Computed values

- ScMgHf in P4/nmm, no. 129: r2SCAN worst-axis resistivity scaling figure of merit ρ0 × λ 64.7 ×10⁻¹⁶ Ω m²
- PtAg₄Au₇ in P-1, no. 2: r2SCAN worst-axis resistivity scaling figure of merit ρ0 × λ 14.5 ×10⁻¹⁶ Ω m²